DFT results

compound  space group  functional  formation enthalpy [eV/atom]
triclinic C<sub>14</sub>H<sub>18</sub>N<sub>4</sub>O<sub>2</sub>  P-1  r2SCAN+rVV10  -0.17
monoclinic Rb<sub>2</sub>AgAmBr<sub>6</sub>  C2/m  r2SCAN+rVV10  -1.63
monoclinic FrAlPo<sub>2</sub>  C2/c  r2SCAN+rVV10  -0.74
tetragonal Hf<sub>4</sub>Pd<sub>15</sub>Al  P4/mmm  r2SCAN  -0.84
hexagonal BaAg<sub>4</sub>Al<sub>6</sub>  P-6m2  r2SCAN  -0.16
orthorhombic Y<sub>3</sub>Ir<sub>2</sub>Ga<sub>9</sub>  Immm  r2SCAN  -0.69
Ti4FeRu3  Pmmm  r2SCAN  -0.68
tetragonal PbFe<sub>2</sub>PaO<sub>8</sub>  I-4m2  r2SCAN+U  -1.95
monoclinic La<sub>2</sub>FePdO<sub>6</sub>  C2/m  r2SCAN+U  -2.51
orthorhombic RhZn<sub>6</sub>  Cmmm  r2SCAN  -0.22
monoclinic C<sub>7</sub>H<sub>4</sub>ClFO  P2<sub>1</sub>/c  r2SCAN+rVV10  -0.32
monoclinic Li<sub>3</sub>Ce<sub>2</sub>PaSe<sub>6</sub>  C2/m  r2SCAN  -1.77
tetragonal Cs<sub>2</sub>CuCl<sub>7</sub>  I4/mmm  r2SCAN+rVV10  -1.31
monoclinic Sc<sub>6</sub>GaS<sub>5</sub>  C2/m  r2SCAN  -1.87
CdS6I2  C2/m  r2SCAN+rVV10  -0.20
monoclinic Ag<sub>4</sub>TeS  C2/c  r2SCAN  -0.06
Sc2CoGe2  C2/m  r2SCAN  -0.76
rhombohedral Cs<sub>2</sub>Rb<sub>2</sub>CdAs<sub>2</sub>  R-3m  r2SCAN+rVV10  -0.54
HfTi6In5  Immm  r2SCAN  -0.21
MgNiPt2O6  Cmmm  r2SCAN+U  -1.29
Ag3Cr(NH3)6(CN)6·2H2O  P-1  r2SCAN+rVV10  -0.26
monoclinic Ca<sub>3</sub>Pb<sub>5</sub>Br<sub>16</sub>  Cm  r2SCAN+rVV10  -1.49
orthorhombic FeRh<sub>14</sub>Zn  Amm2  r2SCAN  -0.04
monoclinic RbNaTl<sub>2</sub>Cl<sub>4</sub>  P2/m  r2SCAN+rVV10  -1.66
monoclinic Cu<sub>2</sub>PtO<sub>4</sub>  C2/m  r2SCAN  -0.60
monoclinic C<sub>2</sub>H<sub>8</sub>Cl<sub>2</sub>CuN<sub>4</sub>  C2/c  r2SCAN+rVV10  -0.23
tetragonal ZrNbGe  P4/nmm  r2SCAN  -0.77
Cr3P2  Pnma  r2SCAN  -0.45
CsBe2SbBr8  R-3  r2SCAN+rVV10  -1.13
orthorhombic LuCoSi  Pnma  r2SCAN  -0.71
rhombohedral La<sub>3</sub>Pt<sub>8</sub>In  R3m  r2SCAN  -1.04
monoclinic Hf<sub>2</sub>Pd<sub>4</sub>Cu<sub>3</sub>  C2/m  r2SCAN  -0.53